First-principles data

Task: estimate the HSE06 hybrid DFT result for a Si vacancy near the interface of SiO2 on Si(001) under 1.5% biaxial tension (7.6 Å into the Si from interface 1, at a site bonded to 4 Si) (remark: one site in one model; this method missed its lab check).
Answer: isotropic Si-29 hyperfine coupling of the atom with the most spin (charge state +1) -242.6 MHz

Task: estimate the r2SCAN+rVV10 with HSE06 band edges result for Fe on B's site in h-BN (P63/mmc) (remark: this method missed its lab check).
Answer: lowest stable charge -2 e

Q: What does LDA on r2SCAN+rVV10 geometries give for an MFM capacitor at V = 0 (film: Pca21 HfO<sub>2</sub> (001), both electrodes: IrO<sub>2</sub> (100) with O termination) (8 cation planes thick, rutile IrO2 strained to fit the film, abrupt single-domain model, polarization counted from cubic fluorite) (remark: the same calculation in HSE06 missed its lab check; the electrode is strained by up to 5.1%; the film became distorted at an interface)?
A: The electron barrier (interface that the polarization points away from) is 3.35 eV, the electron barrier (interface that the polarization points toward) is 1.58 eV, the hole barrier (interface that the polarization points away from) is 0.92 eV and the hole barrier (interface that the polarization points toward) is 2.69 eV.

Q: What does transition-state theory on r2SCAN+rVV10 give for MoCl5 adsorbed on a full inhibitor layer of butylphosphonic acid (bound by BuPO3H2 + OH* → PC4H10O3* + H2O; 3.3 per nm²), less one molecule per cell, on amorphous HfO2 with 6.7 OH per nm² (1.19 nm² cell) (remark: not checked against measurements; one patch of a glass that a learned potential made; with estimated vibrations)?
A: The Arrhenius activation energy of molecular desorption (400 °C) is 1.37 eV, the log10 of the prefactor of molecular desorption in s⁻¹ (400 °C) is 19.1, the log10 of the rate constant of molecular desorption in s⁻¹ (250 °C) is 5.8, the log10 of the rate constant of molecular desorption in s⁻¹ (400 °C) is 8.8 and the log10 of the rate constant of molecular desorption in s⁻¹ (550 °C) is 10.6.

Task: estimate the r2SCAN on r2SCAN+rVV10 geometries result for intact adsorbed TiCl4 on amorphous InGaZnO<sub>4</sub> surface at a coverage of 6.9 OH per nm² (at a coverage of 0.86/nm²) (remark: one small patch, and a learned potential made the glass; the surface is metastable, as it has a lower form; a bond of the surface opens).
Answer: shift of the vacuum level by the adsorbate (relative to the adsorbate-free surface) 0.88 eV

Q: What does r2SCAN meta-GGA give for interstitial O in amorphous Ga-Zn oxide (Ga:Zn = 5:1) (at a site where it rests at charge 0 as a peroxide ion, with O bonded to Ga at 1.89 Å, and O bonded to Ga at 1.93 Å, Ga at 1.96 Å) (remark: a learned potential made the glass; not checked against measurements, and a related check on crystals missed; one site in one model)?
A: The transition level above valence band (0/-2) is 1.07 eV.

Task: estimate the transition-state theory on rev-vdW-DF2 on r2SCAN+rVV10 geometries result for Ar/h-BN (one atom on a free-standing monolayer with a single N vacancy) (the relaxed defect's two sides differ, and one is called the upper) (remark: not checked against measurements; rough, by a factor of ten or more; no tunnelling).
Answer: log10 of the rate of crossing the barrier through the sheet in s⁻¹ (per opening, from the gas at 1 bar, 25 °C) -140.9 and log10 of the rate of crossing the barrier through the sheet in s⁻¹ (per opening, from the gas at 1 bar, 400 °C) -59.2

Task: estimate the ωB97M-V//ωB97X-D3(BJ) result for cleavage of the CF<sub>3</sub>CFBr–F bond in gas-phase C<sub>2</sub>F<sub>5</sub>Br (parent molecule: bromopentafluoroethane) (remark: not checked against measurements).
Answer: bond dissociation energy at 0 K 4.97 eV

Q: What does r2SCAN+rVV10 give for zinc blende Al0.75Sc0.25N with Lu on 4.17% of the cation sites (stress-free, one quasi-random Al34Sc12Lu2N48 cell)?
A: The effective coordination number of Al is 4.0, the mean bond length of Al is 1.911 Å, the effective coordination number of Sc is 4.0, the mean bond length of Sc is 2.069 Å, the effective coordination number of Lu is 4.0 and the mean bond length of Lu is 2.140 Å.

Task: estimate the r2SCAN+rVV10 result for tetrakis(dimethylamido)hafnium adsorbed on NH<sub>2</sub>/NH<sub>3</sub>-terminated AlN(0001), with NH<sub>2</sub> on 3/4 and NH<sub>3</sub> on 1/4 of the topmost Al atoms (cell footprint 1.00 nm²) (remark: not checked against measurements; the polar slab has an unscreened field).
Answer: molecular adsorption energy (negative if bound) -0.78 eV

Q: What does RPBE give for a single Pt adatom on Cu(100) (remark: the same calculation in r2SCAN+rVV10 missed its lab check on barriers)?
A: The hopping diffusion barrier in the easiest direction is 0.913 eV and the barrier for exchange with a surface atom is 0.709 eV.

Q: What does ωB97M-V/C-PCM//B3LYP-D4 give for the aqueous reaction with reactants HF and GeH(SiH<sub>3</sub>)<sub>3</sub> and products GeF(SiH<sub>3</sub>)<sub>3</sub> and H<sub>2</sub> (pure water as a continuum only, non-dissociated solutes at 1 mol/L) (remark: checked against only a few measurements)?
A: The Gibbs energy of reaction at 25 °C is -17.6 kJ/mol.

Task: estimate the DFT (PBEsol) result for the Si adatom on the Rh/Si-terminated (010) surface of MnP-type RhSi (surface reconstruction not considered) (remark: the same calculation in r2SCAN missed its lab check on pure metals' adatoms).
Answer: migration barrier (along [100]) 1.12 eV, activation energy of diffusion, formation plus migration (along [100], stoichiometric crystal at 300 °C) 1.51 eV, migration barrier (across [100]) 1.21 eV and activation energy of diffusion, formation plus migration (across [100], stoichiometric crystal at 300 °C) 1.60 eV

Task: estimate the ωB97M-V/SMD//B3LYP-D4 result for the second intermediate in the aqueous cleavage of the Si-N bond of Si(NH2)3-NH2 (a cluster model of silicon nitride) by two HF (3 further explicit waters, etchant at 1 mol/L, its parts already together, associative path; at this point: adduct).
Answer: Si-N Wiberg bond order (bond to the leaving group) 0.44, intrinsic atomic orbital charge on the central Si 1.79 e, intrinsic atomic orbital charge on the leaving N -0.79 e and Si-F Wiberg bond order (new bond) 0.50

Task: estimate the DFT-LDA result for Dy-substituted wurtzite AlN (33.3% cation-site substitution) (fully relaxed, single Al<sub>32</sub>Dy<sub>16</sub>N<sub>48</sub> SQS) (remark: the same calculation in r2SCAN+rVV10 missed its lab check).
Answer: electromechanical coupling kt² 14.4 %

Task: estimate the optB88-vdW//rev-vdW-DF2 result for Mo(cyclo[CCHCHCHCHCH]) adsorbed on Mo(321) precovered with 7.2 C per nm² (1.11 nm² of surface per periodic cell) (remark: the same calculation in rev-vdW-DF2 missed its lab check on clean surfaces; the surface itself rearranges; the layer rearranges into a higher form than its reference, and a lower one may exist).
Answer: formation energy (against Mo(s), CH4(g) and H2(g)) 4.49 eV and change in adsorption energy from the clean surface (positive if weaker) -0.30 eV

Task: estimate the ωB97X-D3(BJ) result for the gas-phase proton-transfer reaction TaCl<sub>5</sub> + H<sub>2</sub>O<sub>2</sub> → Ta(OOH)Cl<sub>4</sub> + HCl.
Answer: activation entropy at 298 K and 1 bar (from separated reactants, singlet path) -158.9 J/(mol K) and zero-point contribution to the activation enthalpy (from separated reactants, singlet path) -8.5 kJ/mol

Task: estimate the r2SCAN meta-GGA result for an O atom (bonded to 1 In and 3 Zn; 3.92 Å from the defect) at interstitial H (charge -1; as H on metal; nearest metals Zn at 1.7 Å, Zn at 1.7 Å, In at 2.6 Å, Zn at 2.8 Å and Zn at 3.0 Å) in amorphous In-Zn oxide (In:Zn = 1:3) (remark: not checked against measurements; a learned potential made the glass; usually not the lowest form at this charge; includes a lasting rearrangement of the glass; without the cell's charged background, about 0.2 eV higher per unit of positive charge; with the core hole its sign may differ).
Answer: initial-state O 1s binding-energy shift (relative to its element's mean in the defect-free film) 0.09 eV and initial-state O 1s binding-energy shift (relative to the same atom without the defect) 0.08 eV

Q: What does rev-vdW-DF2 give for gaseous Hf(C7H7)(C5H5) (C7H7 has SMILES C1=CC=C[CH-]C=C1) (from the crystal with space group Pnma, 4 formula units per primitive cell, hypothetical packing copied from the Zr analogue)?
A: The dipole moment is 2.07 D and the mean Hf-C bond length is 2.374 Å.

Task: estimate the PBEsol on HSE06 geometries result for the complex formed by zinc at a substitutional site and the fluorine interstitial in diamond cubic elemental silicon (Fd-3m) (charge 0, spin 1/2, about Cs symmetry, nucleus: Si with 3 Si at 2.32 to 2.34 Å and 1 Zn at 2.51 Å, with the most spin).
Answer: net spin on the atom (in its Voronoi cell) 0.198 electrons

Q: What does r2SCAN+rVV10//rev-vdW-DF2 give for CH<sub>3</sub> adlayer on the Ir(211) surface (1.09 nm² of surface per periodic cell)?
A: The mean adsorption energy per adsorbate (negative if bound) (0.9 per nm²) is -2.73 eV, the mean adsorption energy per adsorbate (negative if bound) (3.7 per nm²) is -2.58 eV, the mean adsorption energy per adsorbate (negative if bound) (5.5 per nm²) is -2.39 eV, the mean adsorption energy per adsorbate (negative if bound) (6.4 per nm²) is -2.34 eV, the mean adsorption energy per adsorbate (negative if bound) (8.2 per nm²) is -2.22 eV and the mean adsorption energy per adsorbate (negative if bound) (9.1 per nm²) is -2.13 eV.

Q: What does r2SCAN meta-GGA give for the iron interstitial in 4H-carborundum (most favourable atomic arrangement for each defect charge) (remark: not checked against measurements)?
A: The lowest principal value of the elastic dipole (positive if it expands the crystal) (charge +1, Fermi level at the valence band top) is 8.6 eV, the middle principal value of the elastic dipole (positive if it expands the crystal) (charge +1, Fermi level at the valence band top) is 15.8 eV and the highest principal value of the elastic dipole (positive if it expands the crystal) (charge +1, Fermi level at the valence band top) is 15.8 eV.

Task: estimate the DD-RSH-CAM result for antimony at the beryllium position in wurtzite beryllium monoxide (P6<sub>3</sub>mc).
Answer: distance from the Sb atom to its nearest neighbour, O (charge 0) 2.05 Å, displacement of the Sb atom from the lattice site (charge 0) 0.21 Å, distance from the Sb atom to its nearest neighbour, O (charge -1) 2.08 Å, displacement of the Sb atom from the lattice site (charge -1) 0.30 Å, distance from the Sb atom to its nearest neighbour, O (charge -2) 2.08 Å and displacement of the Sb atom from the lattice site (charge -2) 0.34 Å

Task: estimate the transition-state theory on rev-vdW-DF2//r2SCAN+rVV10 result for MoCl5 adsorbed on a full inhibitor layer of butanethiol (bound by BuSH + OH* → C4H9S* + H2O; 2.7 per nm²) on a-TiO<sub>2</sub> with a surface OH coverage of 4.1 per nm² (cell footprint 1.46 nm²) (remark: not checked against measurements; one patch of a glass that a learned potential made; with estimated vibrations).
Answer: Arrhenius activation energy of molecular desorption (400 °C) 1.36 eV, log10 of the rate constant of molecular desorption in s⁻¹ (250 °C) 5.4, log10 of the rate constant of molecular desorption in s⁻¹ (400 °C) 8.4 and log10 of the rate constant of molecular desorption in s⁻¹ (550 °C) 10.2